First-principles data

Crystal	Symmetry	Case	Functional	Remark	Result
amorphous SiO₂ surface carrying 4.1 × 10¹⁴ OH/cm²	-	band of the O-H stretch of weakly hydrogen-bonded OH bonded to Si (the lower in wavenumber of 2 such; one mode per cell) at the reacting site before the step O-H* + O-MoCl4* → (O)2MoCl3* + HCl (earlier: MoCl5 binds at O-H and loses Cl as HCl), A_cell = 1.5 nm²	rev-vdW-DF2	one small patch, and a learned potential made the glass	average bond length for the stretching mode 0.985 Å
amorphous Si₃N₄ film surface with NH₂ and NH site densities of 4.3 and 4.3 nm⁻², respectively	-	reaction Ru(dmbd)(CO)3 → RuC9H10O3(NH2)* (in which the surface's Si-N bond parts, with what it took from the surface in brackets; Ru(dmbd)(CO)3 = tricarbonyl(2,3-dimethylbutadiene)ruthenium) at a full inhibitor layer of acetic acid (bound by AcOH + NH2* → C2H3O2* + NH3; 4.3 per nm²), less one molecule per cell,, supercell area 1.16 nm², p_gas = 10 Pa	transition-state theory on optB88-vdW//r2SCAN+rVV10	not checked against measurements; an unconfirmed saddle; its edge-sharing tetrahedra may be unusually reactive; one patch of a glass that a learned potential made; the slab has a lower form; with estimated vibrations	common logarithm of the net per-site reaction rate in s⁻¹ at 150 °C, competition from other reactions ignored -13.4; common logarithm of the net per-site reaction rate in s⁻¹ at 250 °C, competition from other reactions ignored -11.5; common logarithm of the net per-site reaction rate in s⁻¹ at 350 °C, competition from other reactions ignored -10.9
Ir_5 cluster on the clean AlN(101̄0) surface	-	most stable 3D or vertical isomer	r2SCAN+rVV10	-	smallest Ir-Ir separation within the cluster 2.36 Å; distance to the nearest surface N atom 2.09 Å; cluster charge by Bader (QTAIM) partitioning -0.96 e; net spin magnetisation of the cluster by Hirshfeld partitioning 2.9 μ_B; cluster/support interaction energy with the isolated cluster kept at its adsorbed geometry (positive for attraction) 10.16 eV
dissociation of adsorbed CCH₂OH into adsorbed CCHOH and H on Ru(0001)	-	-	harmonic transition-state theory on RPBE//rev-vdW-DF2	-	decadic logarithm of the forward rate coefficient in s⁻¹ at 200 °C 12.9; decadic logarithm of the forward rate coefficient in s⁻¹ at 300 °C 12.9; decadic logarithm of the forward rate coefficient in s⁻¹ at 400 °C 12.9; log10(k_rev/s⁻¹) at 300 °C, per site at unit coverages 7.7
H elimination from adsorbed cyclo[CH₂CH₂CH₂CH₂CHCH] to adsorbed cyclo[CH₂CH₂CH₂CHCHCH] plus adsorbed H on the Si-terminated Mo₅Si₃(110) surface	-	-	r2SCAN+rVV10//rev-vdW-DF2	not checked against measurements	reaction energy with each species adsorbed separately 0.23 eV
zinc-blende GaAs	F-43m	N on As's site next to a vacancy of Ga, charge -1, spin 1, about Cs symmetry, nucleus: As with 4 Ga at 2.45 to 2.49 Å, 4.09 Å from the atom with the most spin, mean of 2 alike	DD-PBE0 on HSE06 geometries	-	CQ(⁷⁵As) 12.6 MHz; Voronoi spin population of the atom 0.041 electrons
non-crystalline Al₂O₃ with 7.2 surface OH groups per square nanometer	-	reaction [C3H7O]* + MoO2Cl2 → Cl* + [C3H7O]MoO2Cl at a full inhibitor layer of isopropanol (bound by iPrOH + OH* → C3H7O* + H2O; 3.6 per nm²), supercell area 1.11 nm², p_gas = 10 Pa	transition-state theory on optB88-vdW//r2SCAN+rVV10	not checked against measurements; from a constrained structure, not a true saddle; one patch of a glass that a learned potential made; the constraint may raise the top; the slab has a lower form; the true top may be higher; with estimated vibrations	base-10 logarithm of the unimolecular rate constant from the adsorbed state in s⁻¹ at 400 °C 8.2
hydrogenated amorphous silicon nitride (SiN:H) with 20% H (modelled as Si44N62H26)	-	one H2O molecule, at one cell's lowest site, centred 2.04 Å from the nearest atom of the undisturbed glass, closest contact O to H 1.95 Å, at rest	r2SCAN+rVV10	the glass is a bond-switching model; for the intact gas, which may also react with the glass	rigid-host harmonic ω_max of the guest 3790 cm-1; 2nd highest harmonic frequency of the guest (host atoms fixed) 3530 cm-1; 3rd largest harmonic wavenumber of the guest species with the host immobilized 1610 cm-1; 4th highest harmonic frequency of the guest (host atoms fixed) 600 cm-1; 5th highest harmonic frequency of the guest (host atoms fixed) 410 cm-1; 6th highest harmonic frequency of the guest (host atoms fixed) 320 cm-1
Heusler Cu₂ScAl	-	-	TASK	not checked against measurements	ρ₀λ figure of merit in the constant-mean-free-path approximation 12.4 ×10⁻¹⁶ Ω m²
non-crystalline In–Ga–Zn oxide with [In]:[Ga]:[Zn] = 2:1:2	-	Ga atom (neighbours O at 1.85, 1.85 and 1.87 Å; nearest metal Zn at 2.89 Å; 1.87 Å from the defect) with the most spin in its sphere at an O vacancy (charge +1; the missing O was bonded to 1 In, 1 Ga and 1 Zn; nearest metals Ga at 1.9 Å, Zn at 2.1 Å, Zn at 2.6 Å, In at 3.0 Å and Ga at 3.7 Å)	r2SCAN meta-GGA	a learned potential made the glass; this form is never the stable one in HSE06	s-like net spin within the atom's PAW radius 0.083 electrons; p-projected spin density integrated over the atomic PAW sphere 0.106 electrons; nd↑ − nd↓ in the atom's PAW sphere 0.009 electrons
cyclo[CH₂CH₂CH₂CH₂CH₂]* on Al/Ni-terminated NiAl(110)	-	-	rev-vdW-DF2	this method missed its lab check on binding energies	harmonic-oscillator adsorption free energy at 10 Pa, 200 °C 0.73 eV; harmonic-oscillator adsorption free energy at 10 Pa, 300 °C 0.95 eV; harmonic-oscillator adsorption free energy at 10 Pa, 400 °C 1.17 eV
amorphous In-Ga-Zn oxide (In:Ga:Zn = 1:3:2)	-	O atom (bonded to 1 In, 1 Ga and 2 Zn; 3.17 Å from the defect) at interstitial H (charge -1; as H on metal; nearest metals Zn at 1.8 Å, In at 1.8 Å, Ga at 2.6 Å, Zn at 2.9 Å and Zn at 3.0 Å)	r2SCAN meta-GGA	not checked against measurements; a learned potential made the glass; usually not the lowest form at this charge; without the cell's charged background, about 0.2 eV higher per unit of positive charge; with the core hole its sign may differ	O 1s BE shift (initial state only) vs. mean O BE of the defect-free film -0.27 eV; initial-state contribution to the O 1s binding energy shift, referenced to the same atom with no defect present -0.07 eV
neutral Y atom interacting with a neutral Lu atom in vacuum	-	lowest state found, impact parameter b = 0, vs. Ecm	scalar-relativistic MP2	not checked against measurements; far from CCSD(T), as second order isn't enough	classical turning point at 3 eV 1.936 Å; classical turning point at 10 eV 1.703 Å
gas-phase reaction Sn(NMe2)4 + H2S → Sn(NMe2)3(SH) + HNMe2	-	-	PBE0-D3(BJ)	not checked against measurements; the reactants first form a complex; the barrier from the reactants' complex may be much higher	one-step activation enthalpy at 298 K relative to the separated reactants -19.6 kJ/mol; entropic term ΔS‡ of the one-step barrier at 298 K and 1 bar, measured from separated reactants -132 J/(mol K)
SiHN(CH₃)₂* → N(CH₃)₂* + SiH* step on ruthenium/silicon-terminated CsCl-type RuSi(110)	-	-	RPBE//rev-vdW-DF2	-	reaction barrier measured from the adsorbed reactant 1.07 eV
dissociation of NO⁻ into N and O⁻ in the gas phase	-	-	ωB97M-V//ωB97X-D3(BJ)	not checked against measurements	dissociation energy at 0 K 5.20 eV